Calculated properties

Calculations on Ba₂ZrTiO₆ in Amm2 with rigid-ion Morse (force field) (remark: doubtful) yield a min. optical phonon freq. at Γ (imag. as negative) of 104.3 cm-1.